| formula | method | junction shift due to drive-in [nm] | sheet rho [Ω/sq] | dopant roll-off at the junction [nm/decade] | active surface doping concentration [10¹⁹ cm⁻³] |
|---|---|---|---|---|---|
| Si:P (20 nm, 1×10²¹ cm⁻³) on Si:B (1×10¹⁸ cm⁻³) annealed 0.0015 s at 1190 °C | VASP (LDA) | 4.15 | 231 | 0.564 | 38.0 |
| 35 nm of Si with 4×10²⁰ cm⁻³ As on 4×10¹⁸ cm⁻³ B, after 0.5 s at 1100 °C | Our DFT code (PBEsol) | 4.28 | 214 | 0.719 | 14.3 |